Computed values

With r2SCAN+U, we obtain for FeGa(AsO4)2 (I-4) a modulus of rigidity of 13 GPa and a Young modulus of 32 GPa.
Calculations on silver indium sulfide (AgInS2) (R-3m, no. 166) with r2SCAN yield a magnetic moment per atom of 0.00 μB per atom.
With a model fitted to full electron-phonon transport (PBEsol, on bands fitted to HSE06's), we obtain for CuPt-ordered InGaP2 (R3m) (carriers: electrons) a maximum n-type power factor (direction-averaged, from a model fitted to full matrix elements) of 15 μW/(cm K²).
Calculations on Fe2Al3Si (Fd-3m, no. 227) with r2SCAN yield a bulk elastic modulus of 135 GPa.
Calculations on Ni2CrTh4N7 (Immm, no. 71) with HSE06 yield a calculated electronic band gap of 0.00 eV.
Calculations on LiGaAl2As2Se2 (P-4m2, no. 115) with r2SCAN+rVV10 yield a heat of formation of -0.87 eV per atom.
With rev-vdW-DF2, we obtain for NaPtAsSeS (P21, no. 4) a heat of formation of -0.60 eV per atom.
With HSE06, we obtain for Cs2ZnTiTe4 (Fddd, no. 70) a calculated direct band gap of 2.13 eV and a calculated electronic band gap E_g with SOC included of 2.02 eV.
Calculations on HfZn2Al (211) (P4/mmm, no. 123) with r2SCAN yield a surface energy per unit area of 2.00 J/m².
With a hydrogen-like model (on r2SCAN+rVV10's band mass), we obtain for H_i in Hg2CdSe3 (Cc, no. 9) (remark: a hydrogen-like estimate) a deepest defect transition level, from the nearer of the VBM and CBM of 0.00 eV and a donor level below the CBM of 0.00 eV.
With r2SCAN, we obtain for W6Al2C5 (P63/mmc, no. 194) a modulus of rigidity of 204 GPa and a Young modulus of 494 GPa.
With r2SCAN, we obtain for Zr2VAl3 (P63/mmc) a V/N of 17.9 Å³ per atom.
With derived from a search for surface states (r2SCAN), we obtain for Si2N2Te (Cmc21, no. 36) a fraction of the bulk semilocal band gap retained at the surface of 84 %.
With HSE06, we obtain for Ga2Mo3O12 (Pbcn) a calculated electronic band gap of 5.28 eV.
With r2SCAN, we obtain for Sr24MnNbW6N32 (001) (Cm, no. 8) (no spin) a surface energy per unit area of 0.75 J/m².
Calculations on the (010) surface of RbLa2InO5 (Pnma) with r2SCAN yield a surface energy per unit area of 0.96 J/m².
Calculations on Y2Ni2O7 (Fd-3m, no. 227) with r2SCAN yield a heat of formation of -2.28 eV per atom.
With r2SCAN+rVV10, we obtain for Zr15Ag2Hg2Sb (R-3c, no. 167) a heat of formation of -0.21 eV per atom.
With HSE06, we obtain for Ba2HoGaSe5 (Pnma) a heat of formation of -1.81 eV per atom.
Calculations on Au2NiAl (P4mm, no. 99) with r2SCAN yield a calculated electronic band gap of 0.00 eV.
With r2SCAN, we obtain for Sr4Zr3Ti3O16 (C2, no. 5) a V/N of 13.0 Å³ per atom.
With r2SCAN+rVV10, we obtain for ScSbO4 (P21/c, no. 14) a magnetic moment per atom of 0.00 μB per atom.
Calculations on Cs2TiSi2Te6 (C2/m, no. 12) with r2SCAN+rVV10 yield a V/N of 36.5 Å³ per atom.
Calculations on the (010) surface of NbSbO5 (Cc) with r2SCAN yield a surface energy per unit area of 1.03 J/m².